Computed values

formula & case & method & remark & result \\
\hline
elementary step H$_{2}$O* ⟶ OH* + H* on a Ru(0001) surface precovered with 2,3-dimethylbutadiene at 1.3 nm⁻² & 1.59 nm² cell, dmbd: 2,3-dimethylbutadiene & harmonic transition-state theory on RPBE//rev-vdW-DF2 & - & base-10 logarithm of the forward reaction rate constant in s⁻¹ at 200 °C 6.6; base-10 logarithm of the forward reaction rate constant in s⁻¹ at 300 °C 7.6; base-10 logarithm of the forward reaction rate constant in s⁻¹ at 400 °C 8.4; log10 k$_{b}$ (s⁻¹ per site, unit coverages) at 300 °C 5.0 \\
step in which adsorbed NH$_{2}$ and adsorbed O react to give adsorbed NH and adsorbed OH on Rh(100) & - & harmonic transition-state theory on rev-vdW-DF2 & this method missed its lab check on barriers; the barrier may be too low, as DFT didn't follow the whole path & log10(k$_{f}$/s⁻¹) at 200 °C, per site at unit coverages 7.8; log10(k$_{f}$/s⁻¹) at 300 °C, per site at unit coverages 8.6; log10(k$_{f}$/s⁻¹) at 400 °C, per site at unit coverages 9.1; log10 k$_{b}$ (s⁻¹ per site, unit coverages) at 300 °C 6.8 \\
reaction CO$_{2}$* → CO* + O* on Ir(111) precovered with 3.9 CO per nm² & surface cell area 1.03 nm² & harmonic transition-state theory on optB88-vdW//rev-vdW-DF2 & the same calculation in rev-vdW-DF2 missed its lab check on clean surfaces' barriers & base-10 logarithm of the forward reaction rate constant in s⁻¹ at 200 °C 2.5; base-10 logarithm of the forward reaction rate constant in s⁻¹ at 300 °C 3.9; base-10 logarithm of the forward reaction rate constant in s⁻¹ at 400 °C 5.0; log10 k$_{b}$ (s⁻¹ per site, unit coverages) at 300 °C 1.5; log10 of the reactive uptake coefficient at 300 °C, excluding site blocking by the layer -8.1 \\